a single Cu adatom on Cu(100) with Mg in a quarter of its top layer | transition-state theory on PBEsol with r²SCAN+rVV10's prefactor (remark: not checked against measurements; the adatom is metastable, as it's lower once it enters or rearranges the surface; the added element's arrangement is assumed; the prefactor is assumed, and may be tenfold off) | Γex per path for adatom exchange with a surface atom at 25 °C: 1.9e+06 s⁻¹ | Γex per path for adatom exchange with a surface atom at 100 °C: 4.1e+07 s⁻¹ | Γex per path for adatom exchange with a surface atom at 250 °C: 1.3e+09 s⁻¹ | Γex per path for adatom exchange with a surface atom at 400 °C: 9.3e+09 s⁻¹